Calculated properties

monoclinic Co1 Ru1 Si2 (P2₁), [010], [100] shear strain component = +2.4% / GGA-PBEsol / ⟨d_NN⟩ 2.323 Å / shortest Co nearest-neighbour distance 2.298 Å / longest Co bond length in the first coordination shell 2.862 Å
In2Ga2Sb3P (R3m), +1% biaxial strain in the (0001) plane / PBE+D3 / cell volume per atom 30.9 Å3/atom
rhombohedral Au1 La1 O2 (R-3m) / PET-OMAD-S (machine-learned potential) / lowest q = 0 optical phonon frequency ν_opt (minus sign if imaginary) 96.42 cm-1
tetragonal F6 Mn1 Na1 V1 (P4₂nm), +1% biaxial (001) strain at constant perpendicular cell length / GGA-PBEsol / mean density of states in a window of roughly ±0.4 eV centred on E_F 0.460 states/eV per atom / spin polarisation near the Fermi level 100 % / largest on-site spin moment 4.425 μB / elastic strain energy 0.730 meV/atom / ⟨σ_∥⟩ (tension positive) 1.458 GPa